the study of a defect (r²SCAN+rVV10, against HSE06's band edges) run on tetragonal cadmium zinc tin arsenide CdZnSn₂As₄ [No. 82], point defect Hᵢ finished: mid-gap defect formation energy in the most favourable chemical-potential limit = 1.32 eV
the study of a defect (r²SCAN+rVV10, against HSE06's band edges) run on BaSrC3 [P-1], N on C's site finished: mid-gap defect formation energy in the most favourable chemical-potential limit = -0.10 eV
the study of a defect (r²SCAN, against HSE06's band edges) run on Ca5SnTe6 [P-3m1], interstitial H finished: mid-gap defect formation energy in the most favourable chemical-potential limit = 1.76 eV
the study of a defect (r²SCAN, against HSE06's band edges) run on MgGa2O4 [P4122], interstitial H finished: mid-gap defect formation energy in the most favourable chemical-potential limit = 0.74 eV
the study of a defect (r²SCAN+rVV10, against HSE06's band edges) run on tetragonal silver gold niobium telluride AgAu₂NbTe₄ [No. 111], point defect Hᵢ finished: mid-gap defect formation energy in the most favourable chemical-potential limit = 1.49 eV
the study of a defect (r²SCAN, against HSE06's band edges) run on rhombohedral CdInPS [No. 160], point defect Si_P finished: mid-gap defect formation energy in the most favourable chemical-potential limit = 1.30 eV
the study of a defect (r²SCAN, against HSE06's band edges) run on orthorhombic yttrium aluminum oxide Y₃AlO₆ [No. 36], point defect Cuᵢ finished: mid-gap defect formation energy in the most favourable chemical-potential limit = 3.16 eV, formation energy of interstitial Cu at mid-gap, referenced to elemental Cu = 3.16 eV
the study of a defect (r²SCAN, against HSE06's band edges) run on cubic magnesium cadmium sulfide Mg₃CdS₄ [No. 215], point defect N_S finished: mid-gap defect formation energy in the most favourable chemical-potential limit = 2.61 eV